Task: estimate the r2SCAN meta-GGA result for Li4MgZr15N20 [Pm].
Answer: bulk modulus K 220 GPa

Task: estimate the Boltzmann equation in r²SCAN+U result for Cs3NiO3 [#2] (temperature: 300) (remark: without scattering by spins).
Answer: κl,avg at T = 300 K from r²SCAN+U 0.66 W/(m K), lowest directional κL at 300 K (r2SCAN+U, phonon BTE) 0.58 W/(m K) and lattice thermal conductivity anisotropy κ_max/κ_min at 300 K (r2SCAN+U, BTE) 1.32

Task: estimate the r²SCAN+U result for LaCuO3 [#15].
Answer: shear modulus μ 23 GPa and Young's modulus 63 GPa

Task: estimate the Meep, on r²SCAN+U with the gap of HSE06 result for ordered W0.5Mo0.5O3 [#2] (gap: HSE06, wavelength: 248, period: 100, width: 27, height: 150).
Answer: extinction ratio of the wire grid at 248 nm 50.7 dB and optical transmission through the wire-grid polarizer (WGP) at 248 nm 50 %

Task: estimate the r²SCAN+rVV10 result for Tl3PbZrTe4I [#76] (temperature: 300).
Answer: lattice contribution to the thermal conductivity at 300 K, maximized over direction (Boltzmann equation, r2SCAN functional) 0.45 W/(m K), isotope-pure κph at T = 300 K, averaged over directions (BTE, r2SCAN) 0.41 W/(m K), four-phonon (4ph) share of scattering among the phonons responsible for heat transport at 300 K from the Peierls–Boltzmann equation in r2SCAN 15.9 %, phonon MFP at 50% of cumulative κL at 300 K from the Boltzmann transport equation with r2SCAN 11.7 nm, aa component of the lattice thermal conductivity tensor at 300 K (BTE with r2SCAN force constants) 0.38 W/(m K) and b-axis κl at T = 300 K obtained by solving the BTE with the r²SCAN functional 0.38 W/(m K)

Task: estimate the r²SCAN+rVV10 result for HgWS2 [P-6m2].
Answer: shear modulus μ 26 GPa and Young's modulus 66 GPa

Q: What does r2SCAN meta-GGA give for the (110) surface of LaInBi2 [#11]?
A: The E_vac − EF is 3.73 eV.

Q: What does r2SCAN meta-GGA give for the (111) surface of TaOsSb3 [#116]?
A: The E_vac − EF is 4.48 eV.

Q: What does HSE06 with spin-orbit coupling give for CsKSb [#166]?
A: The HSE06 band gap including spin–orbit coupling is 0.74 eV and the E_inv (HSE06, negative for inverted bands) is 0.78 eV.

Q: What does r2SCAN meta-GGA give for BiV2SbO8 [#5]?
A: The calculated density is 6.00 g/cm³, the signed distance to the hull of all other phases (positive above) is 31 meV per atom and the E_coh is 5.14 eV/atom.

Task: estimate the r²SCAN+rVV10 result for NaCl-type ScSb.
Answer: magnetic moment 0.00 μB/atom

Q: What does r2SCAN meta-GGA give for BeThO3 [Pm-3m]?
A: The shear modulus μ is 153 GPa and the Young's modulus is 381 GPa.

Task: estimate the TASK result for As2Se3 [C2/m].
Answer: computed Eg,dir^TASK − Eg,fund^TASK 0.09 eV

Q: What does r2SCAN meta-GGA give for Cs6Rb3AuO [#63] (spin-restricted)?
A: The formation energy per atom is -0.34 eV/atom.

Q: What does r2SCAN meta-GGA give for Y2ZrNb2B10 [P6mm]?
A: The shear modulus μ is 219 GPa and the Young's modulus is 498 GPa.

Task: estimate the r²SCAN+rVV10 result for Li2MgSe2 [#137].
Answer: computed minimum vertical gap between the valence and conduction bands 3.23 eV

Task: estimate the r2SCAN meta-GGA result for Sc3Ni3Si [#63].
Answer: calculated density 5.10 g/cm³, signed distance to the hull of all other phases (positive above) 51 meV per atom, E_coh 5.00 eV/atom and density of states at the Fermi energy 0.57 per eV per atom

Task: estimate the r2SCAN meta-GGA result for ScNi2B2C [I4/mmm].
Answer: shear modulus μ 79 GPa and Young's modulus 210 GPa

Task: estimate the HSE06 hybrid DFT result for AgCuSc2Te4 [#156].
Answer: magnetic moment 0.00 μB/atom

Q: What does r²SCAN, intrinsic part, bands filled at 300 K give for Ta10Sb5As2I [#6]?
A: The r2SCAN SHC is -791 ħ/e S/cm and the r2SCAN spin Hall conductivity with spin polarization parallel to the spin current is 289 ħ/e S/cm.

Task: estimate the HSE06 hybrid DFT result for InGe3Te [P63mc].
Answer: computed minimum vertical gap between the valence and conduction bands 0.40 eV and computed electronic band gap Eg with SOC included 0.31 eV

Q: What does r²SCAN+rVV10 give for the (20-1) surface of Rb2SnTe4 [#12]?
A: The specific surface energy is 0.19 J m-2.

Q: What does r²SCAN+U give for scheelite-type PbMoO4?
A: The bulk modulus K is 76 GPa.
Experiment gives it a bulk modulus of 64 GPa (scheelite type, 298 K, K' fixed at 4).

Task: estimate the AMSET without the carriers' screening of phonons (r²SCAN's bands fitted to HSE06's, with spin-orbit coupling) result for AlSb.
Answer: AMSET-predicted Seebeck coefficient α at 900 K for 10¹⁹ cm⁻³ electron doping -482 uV/K, Fröhlich scattering rate for electrons in the pristine material at 900 K 37.1 per ps, fraction of electron scattering due to polar phonons in the pure crystal at 900 K 58 % and electrical conductivity at an electron concentration of 10¹⁹ cm⁻³ and 900 K (AMSET) 88 S/cm

Q: What does r²SCAN+rVV10 give for TiOsP [#189]?
A: The bulk modulus K is 262 GPa.

Q: What does r2SCAN meta-GGA give for B22P3SeS3 [#164]?
A: The bulk modulus K is 68 GPa.

Q: What does r²SCAN+rVV10 give for the (100) surface of Cd2GaAsS2 [#31]?
A: The specific surface energy is 0.65 J m-2.

Q: What does r2SCAN meta-GGA give for the (001) surface of CeBiNTe2 [#129]?
A: The VBM depth below vacuum is 5.04 eV.

Q: What does Boltzmann equation in PET-OMat, on a structure that the potential relaxed and DFT didn't give for Li3Hf2Zr2Ni4In3Pb [#160] (temperature: 300)?
A: The MLIP-BTE ⟨κ_lat⟩ at 300 K is 4.85 W/(m K), the lattice thermal conductivity along the most conductive direction at 300 K from the Boltzmann transport equation with a machine-learned potential is 5.19 W/(m K), the lattice thermal conductivity along the least conductive direction at 300 K (BTE, machine-learned potential) is 4.17 W/(m K), the ratio of maximum to minimum directional lattice thermal conductivity at 300 K from the Boltzmann transport equation with a machine learning interatomic potential is 1.24, the mean lattice contribution to the thermal conductivity at 300 K with all elements monoisotopic (Boltzmann equation, machine-learnt potential) is 4.96 W/(m K) and the average fractional linewidth Γ/ω at T = 300 K from the phonon BTE with an ML potential is 0.72 %.

Task: estimate the r²SCAN with independent particles and HSE06's gap, where absorption reaches 1 per μm result for Bi3RuO7 [#2] (gap: HSE06, wavelength: 193, thickness: 500) (remark: by direct transitions alone, 0.29 eV above the indirect gap).
Answer: photon energy at which the absorption coefficient reaches 1 μm⁻¹ 1.56 eV

Q: What does r2SCAN meta-GGA give for Ba3Al7Si16 [#218]?
A: The shear modulus μ is 28 GPa and the Young's modulus is 74 GPa.

Q: What does r2SCAN meta-GGA give for Na2TlW2Mo2O12 [#51]?
A: The magnetic moment is 0.00 μB/atom.